{"compound": "cleavage of the SeCl₃–Cl bond in gas-phase SeCl₄", "method": "B2GP-PLYP-D3(BJ)//ωB97X-D3(BJ)", "remark": "not checked against measurements", "bond strength (BDE, 0 K) [eV]": 1.82}
{"compound": "H-covered InN(0001)-2×2 with N adatoms", "system": "reaction H(g) + H* → H2(g) (abstraction by a radical) at a surface N adatom, 1.30 nm² cell", "method": "rev-vdW-DF2//r²SCAN+rVV10", "remark": "not checked against measurements", "adsorption energy prior to reaction, negative for binding [eV]": -0.08, "overall reaction energy, from separated reactants to separated products [eV]": -0.03, "energy of the adsorbed products relative to the separated reactants, before desorption [eV]": -0.09, "desorption energy of the volatile product [eV]": 0.06}
{"compound": "β-Si₃N₄ (0001) with surface densities of 6.0 nm⁻² for NH₂ and 6.0 nm⁻² for NH", "system": "surface Si atom (bonded to 3 N, and to O of the adsorbate; 1.4 Å below the adsorbate-free surface's top heavy atom) beside reacted atomic O (turned into H2NO (with NH2 from the slab, on Si)), areal coverage of 0.67 per square nanometer", "method": "r²SCAN+rVV10", "remark": "other products may be lower", "shortest Si–N bond length [Å]": 1.69, "maximum bond distance r_max(Si–N) [Å]": 1.73, "Si(surface)-O(adsorbate) bond distance [Å]": 1.67}
{"compound": "dissociation of adsorbed CCHO into adsorbed CCO and H on Mo(321)", "method": "harmonic transition-state theory on r²SCAN+rVV10//rev-vdW-DF2", "remark": "the same calculation in rev-vdW-DF2 missed its lab check on barriers", "lg(k_fwd/s⁻¹) at 200 °C": 5.7, "lg(k_fwd/s⁻¹) at 300 °C": 7.0, "lg(k_fwd/s⁻¹) at 400 °C": 8.0, "log10 of the reverse rate constant in s⁻¹ at 300 °C, per site at unit coverages": 4.5}